Calculated properties

Compound & Case & Theory & min. nonbonded d(Cl···Ru), Cl in adsorbate, Ru in surface [Å] & Largest Δd(Si-Cl) on adsorption [Å] \\
\hline
SiCl₄ on Ru(0001) with every fcc hollow filled by H & molecularly adsorbed at 0.99 per nm² & r2SCAN+rVV10 & 3.90 & 0.001 \\